Calculated properties

When a neutral C interstitial in Pd5AuCu2 (space group I4/mmm) (32-atom cell, from the pure elements) is calculated with HSE06 hybrid DFT (remark: doubtful: it includes the strain energy of another functional's geometry), the defect formation energy is 0.80 eV. When neutral antisite Ga on the In sublattice (GaIn) in MgInGaTe4 (space group I-4, tetragonal) (pure-element reservoirs, 35-atom supercell) is calculated with PET-MAD-S 1.6+D3(BJ) (machine-learned potential), the defect formation energy is 0.18 eV. When a neutral Se vacancy (VSe) (site 5 of 6) in ZrSn4S4Se6 (space group P3m1, trigonal) (pure-element reservoirs, 45-atom supercell) is calculated with DFT-LDA (remark: doubtful: it includes the strain energy of another functional's geometry), the defect formation energy is 2.80 eV. We ran PET-OMat-S (machine-learned potential) on neutral antisite Cu on the Sn sublattice (CuSn) in BaCuSn (space group P-6m2, hexagonal) (pure-element reservoirs, 24-atom supercell) and found that its defect formation energy is 1.49 eV. When a neutral Rb-on-K antisite in RbK2I3 (space group P-3m1) (24-atom cell, from the pure elements) is calculated with PET-OMat-S (machine-learned potential), the defect formation energy is -0.02 eV. We ran DFT (PBEsol) on neutral antisite Cd on the In sublattice (CdIn) in CdIn2SiAs4 (space group I-42m, tetragonal) (pure-element reservoirs, 32-atom supercell) and found that its defect formation energy is 0.80 eV. We ran MS1 on neutral antisite Si on the C sublattice (SiC) in SnSi10C (space group Pm, monoclinic) (pure-element reservoirs, 72-atom supercell) (remark: doubtful: it includes the strain energy of another functional's geometry) and found that its defect formation energy is -1.73 eV. We ran r2SCAN meta-GGA on a neutral Sb vacancy (VSb) (site 2 of 5) in In5AlPSb5 (space group P1, triclinic) (pure-element reservoirs, 36-atom supercell) (remark: doubtful: it includes the strain energy of another functional's geometry) and found that its defect formation energy is 2.93 eV. When a neutral W vacancy (VW) (site 1 of 2) in ordered Ta0.5Nb0.5WS4 (space group P3m1, trigonal) (pure-element reservoirs, 36-atom supercell) is calculated with MACE-MPA-0 (machine-learned potential) (remark: doubtful: it includes the strain energy of another functional's geometry), the defect formation energy is 4.82 eV. We ran r²SCAN+D3(BJ)-ATM on a neutral Se vacancy (VSe) (site 2 of 4) in ordered In0.125Ga0.875Se0.5S0.5 (space group Pm, monoclinic) (pure-element reservoirs, 32-atom supercell) and found that its defect formation energy is 3.18 eV. We ran SevenNet-l3i5 (machine-learned potential) on a neutral Sn vacancy (VSn) (7-fold site) in Ni3Sn7 (space group Im-3m, cubic) (40-atom supercell, Sn-rich conditions) and found that its defect formation energy is -0.35 eV. We ran DFT (PBEsol) on neutral antisite Zn on the Ag sublattice (ZnAg) in MgAgZn2 (space group I-4m2, tetragonal) (pure-element reservoirs, 32-atom supercell) and found that its defect formation energy is 0.36 eV.